Calculated properties

gas-phase oxygen transfer IrCp + N2O → IrOCp + N2 | CCSD(T)//ωB97X-D3(BJ) (remark: the same calculation in ωB97M-V missed its lab check on activation energies; strong spin-orbit coupling is left out; its basis overbinds saddles with such heavy atoms, so the barrier is probably too low) | activation enthalpy ΔH‡ at 298 K for the triplet pathway from isolated reactants: -139.1 kJ/mol
amorphous In-Zn oxide (In:Zn = 1:2), O atom (bonded to 1 In and 2 Zn; 3.70 Å from the defect) at an O vacancy holding one H (charge -1; as H on metal; the missing O was bonded to 2 In and 2 Zn; nearest metals Zn at 1.9 Å, In at 1.9 Å, Zn at 2.4 Å, In at 2.6 Å and Zn at 3.0 Å) | r²SCAN (remark: such values missed their lab check; a learned potential made the glass; it may ionize in a larger cell; metals trap two of the electrons, and in HSE06 such forms are almost never as stable as charge +1) | C_Q(¹⁷O): -2.36 MHz | electric-field-gradient (EFG) asymmetry η: 0.77
reactant complex of the gas-phase oxidative addition MoCp2 + N2H4 → Mo(NH2)2Cp2, in the S = 1 spin state | PW6B95-D3(BJ)//ωB97X-D3(BJ) (remark: not checked against measurements) | relative enthalpy ΔH at 298 K (isolated reactants taken as zero): -16.6 kJ/mol
BHF on Rh(100) | r2SCAN+rVV10//rev-vdW-DF2 (remark: the same calculation in rev-vdW-DF2 missed its lab check; some starts fell apart, so it may be short-lived) | ΔEf (vs. BH3(g), HF(g), H2(g)): -2.60 eV
(110)-oriented germanium with hydrogen surface termination outside the reaction site, band of the Ge-H stretch of GeH bonded to three Ge (2 modes per cell) beside the reacting site before the step B2H6(g) → BH3* + BH3(g) (at two bonded surface atoms (bare Ge and bare Ge)), 1.4 nm² supercell | rev-vdW-DF2 | average bond length for the stretching mode: 1.563 Å
NiAl (nickel monoaluminide) in Pm-3m, Y-on-Ni substitution, chemical potentials bounded by the elemental phases or spontaneous vacancy formation, competing compounds not considered | optB86b-vdW on r2SCAN geometries (remark: not checked against measurements; may not be converged with the cell's size) | dissolution energy of Y from bulk Y (Ni-rich): 3.62 eV | dissolution energy of Y from bulk Y (Al-rich): 2.55 eV
the gas-phase oxygen transfer Ru(cymene) + N2O → RuO(cymene) + N2, cymene: p-cymene | transition-state theory with Eckart tunneling on ωB97M-V//ωB97X-D3(BJ) (ωB97X-V for some structures) (remark: this method missed its lab check on rates; needs a change of spin, so may be far slower; overstated, as the saddle lies below the reactants; a far lower saddle may exist) | log10 of the per-collision reaction efficiency for the triplet channel at 100 °C in the high-pressure limit: -3.3 | log10 of the per-collision reaction efficiency for the triplet channel at 200 °C in the high-pressure limit: -3.7 | log10 of the per-collision reaction efficiency for the triplet channel at 300 °C in the high-pressure limit: -4.0 | log10 of the per-collision reaction efficiency for the triplet channel at 400 °C in the high-pressure limit: -4.2
neutral Sn–O bond hydrolysis in SnF3–OSn(OH)3 (SnO2 cluster model) in water, +3 explicit H2O, pure H2O, hydrolysis | r2SCAN-D4/SMD//B3LYP-D4 (remark: this method missed its lab check; the metal has fewer neighbors than in many solids, so may react far more easily than its film; the metal may hold too few waters; ωB97M-V's barriers on metals are below measured ones; forms with a further bridge, which can be much lower, were left out) | Gibbs free energy barrier at 25 °C (largest rise from the reactants or any preceding minimum): 67.0 kJ/mol | lg(k/s⁻¹) per bond from Eyring theory in pure H2O at 25 °C: 1.0
GaN (gallium mononitride), complex formed by a Mn-on-Ga substitution and a Mg-on-Ga substitution, minimum-energy configuration at every charge state | DD-r2SCAN (remark: not checked against measurements) | relaxation volume at charge +1, Fermi level at the top of the valence band: 1.6 Å^3 | relaxation volume in charge state +1 with the Fermi level at the conduction band minimum: 7.6 Å^3 | ∂E^f/∂ε_biax, (001) plane, tensile ε > 0, q = +1, EF = VBM: -76 meV/% | slope of defect formation energy vs. tensile strain, uniaxial stress along [100], charge +1, Fermi level at the valence band edge: -25 meV/%
sinoite (disilicon dinitride oxide), complex formed by a F-on-O substitution and a F-on-O substitution, charge -1, spin 1/2, about Cs symmetry, nucleus: N with 3 Si at 1.72 to 1.77 Å, 1.77 Å from the atom with the most spin, mean of 2 alike | DD-PBE0 on HSE06 geometries (remark: this charge is never the stable one) | ¹⁴N isotropic hyperfine coupling constant: 17.7 MHz | ¹⁴N dipolar HFCC A_dip (A∥ = A_iso + 2A_dip): 1.69 MHz | ¹⁴N nuclear quadrupole coupling constant: -2.51 MHz | Voronoi spin population of the atom: 0.040 electrons
BAs (F-43m) with Zn replacing 1.56% of the B atoms (5.7×10²⁰ cm⁻³), regularly spaced neutral dopants, constrained to the pristine r2SCAN cell, no SO coupling | r²SCAN (remark: not checked against measurements) | penetration of the Fermi level into the valence band: 0.231 eV | EC − EF: 1.467 eV
Zn-Ge codoped zincblende AlN with 4.17% and 4.17% of the cations replaced, respectively, stress-free, Al44Zn2Ge2N48 SQS supercell, one configuration | r²SCAN (remark: not checked against measurements) | total energy difference with respect to the wurtzite phase: 50.6 meV per formula unit
reaction Pt(CH2CHCH2)2* → Pt(CH2CHCH2)(CH2CHCH)* + H* on Si-terminated PtSi(011) (axes b < a < c) precovered with 17.7 Pt per nm², 1.58 nm² surface supercell | harmonic transition-state theory on rev-vdW-DF2 (remark: this method missed its lab check on clean surfaces' barriers; DFT didn't follow the whole path; may be too fast, as any rise to the separated fragments isn't counted) | log10 of the probability of reaction per surface impingement from the gas at 300 °C: 0.0
one Cl atom on suspended h-BN monolayer with 6 O atoms substituted at the rim of a four-atom vacancy made of one N and its three neighbours, permeation TS | r2SCAN+rVV10 | perpendicular distance to the sheet mid-plane: 0.05 Å | Bader charge q on the Cl atom: -0.09 e | site-projected magnetic moment of Cl inside its PAW sphere: 0.67 μB | smallest separation between the guest chlorine and any oxygen atom of the host sheet: 2.59 Å | smallest separation between the guest chlorine and any boron atom of the host sheet: 2.96 Å | maximum atomic displacement in the sheet: 0.64 Å
Ge–Si bond cleavage in Ge(SiH3)2(OH)-SiH3 (a cluster model of SiGe) by NH2O⁻ in aqueous solution, 3 additional explicit water molecules, 1 M etchant, direct pathway without an adduct, not the lowest path found | ωB97M-V/SMD//B3LYP-D4 (remark: this method missed its lab check; ωB97M-V's barriers for Ge and SiGe are far above those from measured etch rates) | Gibbs free energy barrier at 25 °C (largest rise from the reactants or any preceding minimum): 85.0 kJ/mol
BP (boron monophosphide) in F-43m, Mn_B at the P core of the 30° Shockley partial dislocation, Burgers vector 1/6⟨112⟩, line along ⟨110⟩, glide plane (111), core structure: glide set, with its core atoms paired along the line, one defect per 12.8 Å of line | r²SCAN (remark: this method missed its lab check in Si) | Eb to the dislocation (Eb > 0 attractive), EF at midgap, q_core = 0, q_bulk = -1: 1.93 eV | binding energy to the dislocation in charge state 0 (positive = attractive): 1.78 eV | binding energy to the dislocation in charge state -1 (positive = attractive): 1.79 eV